First-principles data

Calculations on an O atom (bonded to 2 In and 2 Zn; 3.03 Å from the defect) at an O vacancy (charge 0; the missing O was bonded to 2 In and 2 Zn; nearest metals Zn at 1.6 Å, In at 1.9 Å, In at 2.4 Å, Zn at 2.6 Å and Ga at 3.3 Å) in amorphous In-Ga-Zn oxide (In:Ga:Zn = 1:1:2) with LAK on r²SCAN geometries (remark: such values missed their lab check; a learned potential made the glass) yield an electric quadrupole coupling constant C_Q of the O-17 nucleus of 2.58 MHz.
Calculations on interstitial O in non-crystalline In-Zn oxide of metal ratio In:Zn = 5:1 (mean over 3 sites with 3 In around the defect's anion) with HSE06 hybrid DFT (remark: a learned potential made the glass; not checked against measurements; it may sooner change its charge at most sites; a lower hop is often missed) yield a lowest single-hop barrier (charge -2, the spare oxide ion moves on) of 0.85 eV.
Calculations on the reaction O-H* + Co(iPr-amd)2 → O-Co(iPr-amd)* + HiPr-amd (first ligand exchange; iPr-amd = N,N'-diisopropylacetamidinato) on OH-terminated α-Al2O3(0001) with a bridging-OH coverage of 15.3 per nm² (periodic surface cell, 1.37 nm²) with r²SCAN+rVV10 (remark: crowded by its periodic images) yield a TS distance between the H and N atoms that become bonded of 1.34 angstrom, a TS distance between the Co and O atoms that become bonded of 2.18 angstrom, a d(O–H) at the TS (bond cleaved) of 1.21 angstrom, a R(Co-N) in the transition-state geometry, shorter of the two bonds broken of 2.01 angstrom, a TS bond length of the longer of the two Co–N bonds that are cleaved of 2.87 angstrom and a lower bound on the magnitude of the imaginary frequency at the transition state of 991 cm-1.
Calculations on the recoil ejection of N from the surface of β-Si3N4(0001) with 6.0 NH2 and 6.0 NH per nm² (kick along the outward normal to the N atom, which has 3 N-Si bonds to the surface and lies 2.10 Å below the highest atom, 1.50 nm² cell at 0 K, one trajectory after a recoil of 13.11 eV, the departing fragment being the kicked atoms with any ligands that hung on them, less any that have broken away) with r²SCAN molecular dynamics yield a μ of the departing fragment within its integration spheres at 136.35 fs of 1.25 Bohr magnetons, a μ of the departing fragment within its integration spheres at 167.79 fs of 1.30 Bohr magnetons and a μ of the departing fragment within its integration spheres at 197.65 fs of 1.29 Bohr magnetons.
With CCSD(T) with measured sublimation enthalpies and rev-vdW-DF2's formation energy of the solid, we obtain for the deposition of Ti5Si4(s) from 5 TiI4(g), 4 SiCl4(g) and 18 H2(g) with release of 16 HCl(g) and 20 HI(g) a ΔH_298K for the reaction of 24.30 eV.
With r²SCAN+rVV10, we obtain for one NH3 molecule in amorphous GeO2 (at one cell's lowest site, centred 2.35 Å from the nearest atom of the undisturbed glass, closest contact N to Ge 2.09 Å, at rest) (remark: a learned potential made the glass) a highest harmonic vibrational wavenumber of the guest in the rigid glass of 3510 cm-1, a 2nd highest harmonic frequency of the guest (host atoms fixed) of 3470 cm-1, an ω_harm of the guest (3rd highest mode, fixed host) of 3380 cm-1, a harmonic wavenumber ν̃ of the 4th highest guest mode in a rigid glass matrix of 1630 cm-1, a harmonic wavenumber ν̃ of the 5th highest guest mode in a rigid glass matrix of 1610 cm-1 and a harmonic wavenumber ν̃ of the 6th highest guest mode in a rigid glass matrix of 1270 cm-1.
With r²SCAN+rVV10, we obtain for one Ne atom in a-Al3O3N (at one cell's bottleneck, in a ring of 5 Al, 1 N and 4 O atoms, centred 1.07 Å from the nearest atom of the undisturbed glass, closest contact Ne to Al 2.10 Å) (remark: a learned potential made the glass; bonds of the glass change) a length of the jump through the saddle point of 2.3 angstrom, a maximum net displacement of a glass atom in the jump over the barrier of 1.5 angstrom, a single-hop migration barrier from the shallower site (coarser settings) of 0.40 eV and a single-hop migration barrier from the deeper site (coarser settings) of 1.98 eV.
Calculations on Ba replacing Hf adjacent to a F interstitial (Ba_{Hf}–F_{i}) in m-HfO2 (charge 0, spin 1/2, about C1 symmetry, nucleus: Hf with 7 O at 2.05 to 2.26 Å, 2.23 Å from the atom with the most spin) with HSE06 hybrid DFT (remark: a lower, rearranged state exists; the isotropic part lacks core polarization) yield an isotropic component of the ¹⁷⁷Hf hyperfine tensor of -12.8 MHz and a ¹⁷⁷Hf dipolar HFC A_dip (A∥ = A_iso + 2A_dip) of -0.44 MHz.
Calculations on the band of the antisymmetric Ge-Si stretch of SiH bonded to two Ge and Si (mixed with the motion of the slab's own bonds; one mode per cell) at the reacting site after the step SiH2* → SiH* + H* (bridging neighbouring atoms of two dimers in one row (Ge and Ge)) on otherwise bare Si(001)(2×1) capped by a single Ge layer (supercell cross-section 2.4 nm²) with r²SCAN+rVV10 (remark: not checked against measurements; the product may have lower forms) yield an absolute IR intensity A per cell (E-field perpendicular to the surface) of 0.0 km/mol.
Calculations on an O atom (neighbours Ga at 1.82 Å (which has 4 O), Ga at 1.84 Å (4 O), Zn at 1.97 Å (4 O)) in amorphous indium gallium zinc oxide with an atomic ratio of In:Ga:Zn = 1:3:6 (undefected host, quenched structure no. 6) with r²SCAN ΔSCF (remark: not checked against measurements; a learned potential made the glass) yield an O 1s BE shift vs. mean O BE of the defect-free film of 0.69 eV.
Calculations on vacancy-compensated Ga-doped zinc-blende ZnO (Ga on 4.17% and vacancies on 2.08% of cation sites) (fully relaxed, single Zn45Ga2O48 SQS) with DFT-LDA yield a lattice parameter a of 4.489 angstrom.
With HSE06 on r²SCAN geometries, we obtain for an O atom (bonded to 3 In and 1 Ga at 1.92 to 2.29 Å) in amorphous indium-gallium oxide (2:1 In:Ga) (undefected host, quenched structure no. 5) (remark: such values missed their lab check; a learned potential made the glass) an electric quadrupole coupling constant C_Q of the O-17 nucleus of -3.05 MHz.
Calculations on antisite C on the Si sublattice adjacent to a F interstitial (C_{Si}–F_{i}) in 4H-SiC (P63mc, no. 186) (Si_h site, net magnetic moment 0 μB when the charge is +1 and 1 μB when it is 0) with DD-r²SCAN + one-dimensional multiphonon theory with HSE06 coupling (remark: one charge is never the lowest (negative U); other routes probably dominate; such values missed their lab check badly, and real capture can be far faster) yield a direct nonradiative multiphonon hole capture cross section at T = 300 K, initial charge state 0 of 5.3e-20 cm².
Calculations on Sb replacing Zn (SbZn) in GaInZnO4 (R3m, no. 160) (relaxation time approximation at 300 K, ordered configuration, +2 charge state, spin moment 1 μB, defect density 1e20 cm⁻³, carrier scattering excluded) with r²SCAN + T-matrix and Boltzmann transport (remark: this method missed its lab check on dopants that give free carriers; the defect's scattering is probably a little low; leaves out scattering by the defect's spin or reorientation; the real, disordered material conducts heat much less well) yield a ν at 50% cumulative κL of 2.1 THz and a Λph at 50% cumulative κph of 51 nm.
With HSE06 hybrid DFT, we obtain for Os on Sn's site in rutile SnO2 (P42/mnm) (net spin 2 μB at charge +2 and 3 μB at charge +1, in a metastable form at charge +2) (remark: such barriers missed their lab check, and real ones can be far lower) a height of the crossing point above the initial-state minimum in the configuration coordinate diagram, electron capture at q = +2 of 0.37 eV, a non-radiative electron-capture barrier by Marcus theory, starting from charge state +2 of 0.45 eV, a classical hole capture barrier at charge +1 from the configuration coordinate diagram of 0.00 eV and a hole capture barrier from Marcus theory (initial charge state +1) of 0.00 eV.
With LC-ωPBE, we obtain for a Si dangling bond (backed by two Si and one Ge, a model of the Pb1 centre) near the interface of Si0.5Ge0.5(001)/SiO2 interface with Si0.5Ge0.5 pseudomorphically strained to Si (1.0 Å into the Si0.5Ge0.5 from interface 1, total charge 0, reaction: Si• + NH3 → Si-NH2 + H) (remark: one path at one site in one model; the bonds that change differ from those named; the released atom ends up bonded, not free; not checked against measurements) a forward energy barrier of 1.88 eV.
With r2SCAN meta-GGA, we obtain for heavily doped InAs (F-43m) with 3.12% substitution of In by Hf ([Hf] = 5.6×10²⁰ cm⁻³) (without spin-orbit coupling, r2SCAN+rVV10 cell size and shape kept as before doping, periodically spaced neutral dopants) (remark: the same calculation in HSE06 missed its lab check; the sampled k-points may miss some valleys; dopant states pin the Fermi level, so the carrier count is an estimate) an EF − EV of 1.449 eV, a blue shift of the absorption edge of 1.409 eV, an electron conductivity effective mass of 0.294 m_e and a plasma energy Ep without background dielectric screening of 1.26 eV.
Calculations on aqueous [Pd(C3H2O4)(OH)(H2O)]⁻ (square planar, singlet, ligand bound by 2 carboxyl O; ligand, in any protonation state: malonate) with ωB97M-V/SMD//B3LYP-D4 with no outer waters yield an orbital energy of the HOMO of -9.215 eV, a LUMO energy (may be a diffuse state) of 0.455 eV, a solvation energy from a continuum solvent model of -303.6 kJ/mol and a μ (center-of-mass origin) of 11.00 D.
Calculations on an O atom (neighbours Zn at 1.96 Å (which has 4 O), Zn at 2.01 Å (4 O), Zn at 2.04 Å (4 O), In at 2.17 Å (3 O); 2.91 Å from the defect) at an O vacancy (charge 0; the missing O was bonded to 2 In and 2 Zn; nearest metals In at 1.7 Å, Zn at 1.9 Å, Zn at 2.1 Å, In at 2.9 Å and Zn at 3.2 Å) in amorphous In-Zn oxide (In:Zn = 1:5) (1 eV broadening, energy scale calibrated to ZnO's measured peak) with r²SCAN with half a core hole (remark: such values missed their lab check; a learned potential made the glass; it may ionize in a larger cell) yield an E_onset (O K-edge, σ = 0.25 Mb) of 531.05 eV, a normalized first moment of the O K-edge XAS spectrum over 528–548 eV of 538.61 eV, an oxygen K-edge absorption peak energy (1st of 2 peaks) of 537.0 eV and an energy of the 2nd of 2 maxima in the oxygen K-edge X-ray absorption spectrum of 546.5 eV.
With harmonic transition-state theory on optB88-vdW//rev-vdW-DF2, we obtain for Si2Cl6* dissociation to 2 SiCl3* on CoSi(100) (mixed Co/Si termination) with a CO coverage of 3.4 nm⁻² (cell cross-section 1.17 nm^2) (remark: the same calculation in rev-vdW-DF2 missed its lab check on clean surfaces' barriers; any barrier to entering the layer is left out; only an estimate, as no saddle converged; may be too fast, as any rise to the separated fragments isn't counted) a log₁₀ of the reaction probability per gas-surface collision at 300 °C, without blocking by the layer of -3.0.
With DD-PBE0 on r²SCAN+rVV10 geometries, we obtain for the RP-type layered perovskite Ba4Zr3O10 ((001) film at -2% biaxial strain, space group Cmce) (remark: not checked against measurements; the Ruddlesden-Popper cell can't hold tilts that may lower it) a theoretical electronic band gap of 5.40 eV.
Calculations on a C atom (in C4H9O; bonded to O and 3 C) of reacted Hf(OtBu)4 (split into C12H27HfO3 (on O) and C4H9O (on Mo)) on Mo(110), with half a layer of O in threefold hollows (2×1) (coverage 0.55 per nm²) with r²SCAN ΔSCF on r²SCAN+rVV10 geometries (remark: not checked against measurements; other products may be lower) yield a core-level C 1s binding-energy shift (relative to C bonded to O and 3 C in gaseous Hf(OtBu)4, after adding the adsorbate-free surface's work function) of -0.63 eV, an initial-state part of the C 1s shift (relative to C bonded to O and 3 C in gaseous Hf(OtBu)4, after adding the adsorbate-free surface's work function) of 1.27 eV and a final-state (screening) part of the C 1s shift (relative to C bonded to O and 3 C in gaseous Hf(OtBu)4, after adding the adsorbate-free surface's work function) of -1.90 eV.
Calculations on a Ga atom (bonded to 4 O; 3.75 Å from the defect) at an O vacancy (charge 0; the missing O was bonded to 1 In and 2 Ga; nearest metals Ga at 1.6 Å, In at 1.9 Å, Ga at 2.4 Å, Zn at 2.8 Å and In at 3.6 Å) in amorphous indium gallium zinc oxide with an atomic ratio of In:Ga:Zn = 1:2:1 with HSE06 on r²SCAN geometries (remark: such values missed their lab check; a learned potential made the glass) yield a ⁷¹Ga C_Q of 18.6 MHz.
With r2SCAN meta-GGA, we obtain for an O atom (neighbours Ga at 1.95 Å (which has 5 O), Zn at 2.11 Å (3 O), In at 2.34 Å (5 O), In at 2.36 Å (6 O), In at 2.46 Å (5 O); 2.1 Å from the defect) at an O vacancy (charge 0; the missing O was bonded to 2 In and 1 Zn; nearest metals Zn at 1.3 Å, In at 2.1 Å, In at 2.2 Å, Ga at 2.9 Å and Ga at 3.0 Å) in amorphous In-Ga-Zn oxide (In:Ga:Zn = 2:1:3) (remark: such values missed their lab check; a learned potential made the glass; the sign means little, as η is near 1) an electric quadrupole coupling constant C_Q of the O-17 nucleus of -2.16 MHz and an asymmetry ηQ of the quadrupole coupling tensor of 0.93.